First-principles data

PCl3 adsorbed on hydroxylated m-HfO2(-111), 2.3 terminal + 2.3 bridging OH nm⁻² (coverage 0.76 per nm², intact) was studied in r2SCAN+rVV10 (remark: at best metastable, as a reacted form is lower in r2SCAN+rVV10), where its deformation energy of the surface equals 0.08 eV, its deformation energy of the adsorbate equals 0.08 eV, its interaction energy of the deformed adsorbate and surface equals -1.07 eV, its nonlocal dispersion term of the adsorption energy equals -0.42 eV, its zero-point energy change on adsorption equals 0.02 eV and its highest harmonic wavenumber of the adsorbate equals 473 cm-1.
SiH2(NHtBu)2 adsorbed on Si(100)-(2×1), with one H on each dimer atom (coverage 0.42 per nm², intact) was studied in r2SCAN+rVV10, where its deformation energy of the surface equals 0.01 eV, its deformation energy of the adsorbate equals 0.01 eV, its interaction energy of the deformed adsorbate and surface equals -0.52 eV and its nonlocal dispersion term of the adsorption energy equals -0.42 eV.
Within r2SCAN+rVV10, Hf(OiPr)4 adsorbed on amorphous Al2O3 with 7.2 OH per nm² (coverage 0.45 per nm², intact) (remark: one small patch, and a learned potential made the glass; the surface is metastable, as it has a lower form) is found to have a deformation energy of the surface of 1.33 eV, a deformation energy of the adsorbate of 1.96 eV, an interaction energy of the deformed adsorbate and surface of -6.01 eV and a nonlocal dispersion term of the adsorption energy of -0.98 eV.
Within r2SCAN+rVV10, H2S adsorbed on α-quartz SiO2(10-10) with 7.6 vicinal silanols per nm² (coverage 0.76 per nm², intact) is found to have a deformation energy of the surface of 0.13 eV, a deformation energy of the adsorbate of 0.00 eV, an interaction energy of the deformed adsorbate and surface of -0.51 eV, a nonlocal dispersion term of the adsorption energy of -0.13 eV, a zero-point energy change on adsorption of 0.06 eV and a highest harmonic wavenumber of the adsorbate of 2692 cm-1.